First-principles data

Compound	Space group	Method	Reflectance (λ = 450 nm) [%]	Reflectance (λ = 550 nm) [%]	Reflectance (λ = 633 nm) [%]	Reflectance (λ = 650 nm) [%]
intermetallic Pt2Cu5	C2/c, #15	DFT (r2SCAN)	57	63	67	67
IrGe4 (iridium germanide)	Ccce, #68	DFT (r2SCAN)	51	51	53	54
intermetallic Ti2Ir2Au	P4/mbm, #127	DFT (r2SCAN)	50	56	56	55
intermetallic ScIr6Ga5	Cmmm, #65	DFT (r2SCAN)	43	44	47	47
MgRuIrSb (magnesium ruthenium iridium antimonide)	F-43m, #216	DFT (r2SCAN)	43	52	48	48
intermetallic SrRhIr	Imma, #74	DFT (r2SCAN)	59	71	71	71
intermetallic Sc5AgGa4	P4/mmm, #123	DFT (r2SCAN)	54	56	57	57
intermetallic SrPtCu2	Pmmn, #59	DFT (r2SCAN)	50	51	55	55
HfZrAu2Ga2	P-6m2	DFT (r2SCAN)	52	54	54	53
La4PdN (lanthanum palladium nitride)	C2/c, #15	DFT (r2SCAN)	42	54	57	57
YMg2	Pnma	DFT (r2SCAN)	57	57	57	58
Sc3IrGe3 (scandium iridium germanide)	Cmcm, #63	DFT (r2SCAN)	43	46	45	46
Ru2PdAl3	Cmmm	DFT (r2SCAN)	46	48	48	48
LaNiCuGa	R3m	DFT (r2SCAN)	49	52	59	58
Cu7P (copper phosphide)	Fm-3m, #225	DFT (r2SCAN)	64	70	75	77
Hf2TiFe3	P4/mmm	DFT (r2SCAN)	55	53	51	51
Sr6Sb3O2	I4/mmm, #139	r2SCAN+rVV10	23	19	16	16
1T-IrTe2	-	r2SCAN+rVV10	49	44	44	45
Pt3Si (platinum silicide)	P2_1/m, #11	DFT (r2SCAN)	49	54	58	59
Pd3AgS (palladium silver sulfide)	Pma2, #28	DFT (r2SCAN)	41	43	45	46
intermetallic SrCu3Zn	Imma, #74	DFT (r2SCAN)	57	68	66	66
AgTe5 (silver telluride)	Cm, #8	r2SCAN+rVV10	55	52	50	49
Ca2Pd6As2P3	I4/mmm, #139	DFT (r2SCAN)	38	44	44	44
intermetallic BaMg8Zn4	I4/mmm, #139	DFT (r2SCAN)	77	79	80	80